First-principles data

The (010) surface of TiCoSi4 [Amm2] (5.2 Å film) was studied in DFT-LDA (remark: doubtful: it includes the strain energy of another functional's geometry), where its surface energy equals 1.65 J/m².

the (10-10) CuPd3Sn4 surface [P-3m1] (3.6 Å thick film) was studied in r2SCAN+D3(BJ)-ATM, where its surface energy equals 1.07 J/m².